Calculated properties

Pd2CuAgBr12 (space group C2/m); DFT-LDA; atomic volume 25 Å³ per atom
A15 trimolybdenum silicide (space group Pm-3n, cubic), substitutional tin on the silicon site (Sn_Si), on 1 of 8 sublattice sites; hybrid DFT (HSE06); average DOS within approximately ±0.4 eV of the Fermi level 0.396 states/eV per atom
Hf₃TiS₂Se₆ (space group C2/m, monoclinic), 2D form, 2 ML; r²SCAN+D3(BJ); IP 5.8 eV
SrRuCoAs2 (space group I-4m2), K substituting for Sr, 1 in 5; r²SCAN+SOC; energy of substitution 1.1 eV
TaWV2S8 (space group P3m1), neutral S vacancy (site 6 of 8), 36-atom cell; PBEsol+DMFT; maximum PM-phase persistent d-shell moment 0.595 μB; maximum instantaneous local moment of a d shell 1.858 μB
Sr₂CaIr (space group Pnma, orthorhombic), neutral xenon in an interstitial position (Xeᵢ), 32-site supercell; DFT (PBEsol); average DOS within approximately ±0.4 eV of the Fermi level 0.556 states/eV per atom
PuIr2Si2 (space group P4/nmm), Ga substituting for Si (4-fold site), 12.5% Ga; DFT (PBEsol) (remark: not the ground state); unit-cell edge length a 4.086 Å; c 9.932 Å; mean dopant–neighbour distance over the 4 closest atoms 2.483 Å; per-atom volume change ΔV/V_0 0.800 %
SnGe5 (space group C2221); DFT-LDA; average DOS within approximately ±0.4 eV of the Fermi level 0.044 states/eV per atom
CsRbAuCl(11-20) surface (space group R3m, rhombohedral), film thickness 14.4 Å; r²SCAN+D3(BJ); specific surface energy 0.3 J/m2
Co2AuTe4 (cobalt gold telluride) (space group I41/amd), neutral antisite Te on the Au sublattice, 28-site supercell; EV93; average DOS within approximately ±0.4 eV of the Fermi level 0.429 states/eV per atom
Li₂ThTl₂S₄ (space group C2/m, monoclinic), neutral lithium on the thorium site (Li_Th), 36-atom supercell, referenced to the pure elements; DFT (PBEsol) (remark: doubtful); E_f 6.9 eV
ZrPt₇Ge₂ (space group Fmmm, orthorhombic), substitutional copper on the platinum site (Cu_Pt) (10-fold site), on 1 of 21 sublattice sites; DFT (PBEsol); average DOS within approximately ±0.4 eV of the Fermi level 0.303 states/eV per atom
B2 PdAl (space group Pm-3m), Au substituting for Pd, 1 in 16; DFT (r2SCAN); average DOS within approximately ±0.4 eV of the Fermi level 0.313 states/eV per atom
RbK₃Au₂P₂ (space group Pm, monoclinic), neutral gold on the rubidium site (Au_Rb), 32-site supercell; DFT (r2SCAN); average outward relaxation of the first-neighbor shell around the defect -0.130 Å; largest host-atom relaxation distance 0.964 Å
Co4Al5Si (space group C2/m), (010) surface, 5.9 Å film; PET-OMat-S (machine-learned potential); specific surface energy 1.8 J/m2
Ga₅PAs₄(100) surface (space group Imm2, orthorhombic), film thickness 6.0 Å; HSE06@PBE; EA 4.6 eV
cerium orthoniobate (CeNbO₄) (space group C2/c, monoclinic), (010) surface plane, film thickness 5.6 Å; SevenNet-l3i5 (machine-learned potential); specific surface energy 0.9 J/m2
LiTaRuSi (space group F-43m); DFT (PBEsol); bulk elastic modulus 201 GPa
CrPtNi₃(010) surface (space group C2/m, monoclinic), film thickness 5.4 Å; hybrid DFT (HSE06); vacuum work function 4.7 eV
LaIr₂In₂(100) surface (space group I4/mmm, tetragonal), film thickness 8.6 Å; hybrid DFT (HSE06); average DOS within approximately ±0.2 eV of the Fermi level 0.463 states/eV per atom
PdCu₆ (space group R-3m, rhombohedral), neutral palladium on the copper site (Pd_Cu) (site 3 of 3), 28-site supercell; hybrid DFT (HSE06); average DOS within approximately ±0.4 eV of the Fermi level 0.229 states/eV per atom
ZrTa3W8 (space group P3m1); DFT (r2SCAN); average DOS within approximately ±0.4 eV of the Fermi level 0.647 states/eV per atom; G_Hill 89.77 GPa; Young's modulus (Voigt–Reuss–Hill average) 241.1 GPa; mixing energy relative to TaW₂ and ZrW₂ in the P63/mmc structure -3.582 meV per atom; ν_H 0.343; longitudinal wave velocity of the polycrystalline aggregate 4.765 km/s
FeRhPd(110) surface (space group P4/nmm, tetragonal), film thickness 3.8 Å; HSE12; spin polarization near the Fermi level -9.36 %; highest spin moment of any atom 3.699 μB
Ir4RhCu2 (space group Immm); DFT (PBEsol); average DOS within approximately ±0.4 eV of the Fermi level 1.012 states/eV per atom